Computed values

* Au2Ge2Sr (P4/nmm), (110) surface plane, slab thickness = 6.7 Å: HSE12s average DOS within approximately ±0.2 eV of the Fermi level 0.515 states/eV per atom
* Ca3Zn (Pnma), (100) surface, 11.8 Å film: PBEsol average DOS within approximately ±0.2 eV of the Fermi level 1.121 states/eV per atom
* AgHf2Nb (P4/mmm): r2SCAN average DOS within approximately ±0.2 eV of the Fermi level 0.946 states/eV per atom, average Fermi velocity 3.838 10⁵ m/s
* CsCl-type SmTl: r2SCAN (remark: doubtful: the cells may be in different spin or electronic states, so their differences needn't come from the stated change) average DOS within approximately ±0.2 eV of the Fermi level 4.161 states/eV per atom, spin polarization P close to the Fermi level 87.30 %
* GaMgRu (I4mm), (110) surface plane, slab thickness = 11.2 Å: r2SCAN average DOS within approximately ±0.2 eV of the Fermi level 0.545 states/eV per atom
* KAgF3 (Pnma), (100) surface, 6.2 Å film: r2SCAN average DOS within approximately ±0.2 eV of the Fermi level 0.203 states/eV per atom
* CuPt2Si2Sr, (10-10) thin film, film thickness ~11 Å, plane indexed on the ordered lattice, Co replacing the outermost Pt atoms: HSE06 average DOS within approximately ±0.2 eV of the Fermi level 0.248 states/eV per atom, largest on-site spin moment 1.882 μ_B
* TaTi (P4/nmm), (001) surface plane, slab thickness = 19.3 Å: PBEsol average DOS within approximately ±0.2 eV of the Fermi level 1.637 states/eV per atom
* elemental rubidium (I4/mmm): LDA+SOC average DOS within approximately ±0.2 eV of the Fermi level 0.930 states/eV per atom, average Fermi velocity 7.221 10⁵ m/s
* NbNi2Si2 (I4/mmm), (100) surface, 7.2 Å film: HISS average DOS within approximately ±0.2 eV of the Fermi level 0.534 states/eV per atom
* Al3IrNi2Y3 (P-62m), (10-10) surface plane, slab thickness = 12.1 Å: r2SCAN+rVV10 average DOS within approximately ±0.2 eV of the Fermi level 0.795 states/eV per atom
* TaCoNiAl (F-43m), (110) surface, 4.2 Å film: SOGGA average DOS within approximately ±0.2 eV of the Fermi level 1.169 states/eV per atom
* AgBaSb, (100) thin film, film thickness ~7 Å, plane indexed on the ordered lattice, Au replacing the outermost Ag atoms: HSE06 average DOS within approximately ±0.2 eV of the Fermi level 0.475 states/eV per atom
* AlRu4Ta2Ti, (110) thin film, approximately 9 Å thick: r2SCAN average DOS within approximately ±0.2 eV of the Fermi level 0.514 states/eV per atom
* MnSb2Sr (P4/nmm), (101) surface plane, slab thickness = 12.2 Å: HSE06 (remark: not the ground state) average DOS within approximately ±0.2 eV of the Fermi level 0.164 states/eV per atom, spin polarization P close to the Fermi level 65.67 %, largest on-site spin moment 4.234 μ_B
* MoSe3SnTe (Pm): r2SCAN average DOS within approximately ±0.2 eV of the Fermi level 0.509 states/eV per atom
* TaWAu (P4/nmm), (100) surface, 8.2 Å film: SCAN+rVV10 average DOS within approximately ±0.2 eV of the Fermi level 0.692 states/eV per atom
* MoRu3Si2, (110) thin film, approximately 8 Å thick, indexed in the unit cell of the ordered structure: rev-vdW-DF2 average DOS within approximately ±0.2 eV of the Fermi level 0.557 states/eV per atom
* MoO6Sn2 (P42/mnm), (001) surface plane, slab thickness = 4.9 Å: PBEsol average DOS within approximately ±0.2 eV of the Fermi level 0.382 states/eV per atom, largest on-site spin moment 0.000 μ_B
* IrLi4O5 (I4/m), (100) surface plane, slab thickness = 9.9 Å: HSE06 average DOS within approximately ±0.2 eV of the Fermi level 0.350 states/eV per atom
* Fe3As (P63/mmc): HSE06 average DOS within approximately ±0.2 eV of the Fermi level 0.291 states/eV per atom, spin polarization P close to the Fermi level -27.40 %, largest on-site spin moment 3.021 μ_B
* NTi3Zn2 (P4132), (001) surface plane, slab thickness = 8.4 Å: LDA average DOS within approximately ±0.2 eV of the Fermi level 1.029 states/eV per atom
* CoIr8 (I4/mmm): HSE06 average DOS within approximately ±0.2 eV of the Fermi level 0.741 states/eV per atom
* CuLaNiY (Amm2), (010) surface plane, slab thickness = 7.5 Å: HSE06 average DOS within approximately ±0.2 eV of the Fermi level 0.451 states/eV per atom